Crystal  Space group  Case  Method  E_surf [J m⁻²]
(201) InBr surface  Cmcm  -  r2SCAN+rVV10  0.24
TlPb2Br4Cl3  C2/m  (20-1) surface  r2SCAN+rVV10  0.21